LaMg2Al3 (P6/mmm, hexagonal), Zn_{Mg} defect, site fraction 1/12 by PBEsol -> lattice constant a 5.683 Å, lattice constant c 4.560 Å, mean distance from the doped site to its 6 nearest neighbours 2.742 Å, change in volume per atom -1.115 %